DFT results

Compound; Space group; Theory; Maximum on-site magnetic moment [μB]; J_s [T]; Spin polarization ratio at the Fermi energy (absolute value) [%]; Magnetic energy difference ΔE = E_other − E_FM (lowest-energy other order) [meV per magnetic atom]
Gd4 Pb1 Sb2; I-42d; r²SCAN+rVV10; 7.28; 1.73; 100; 62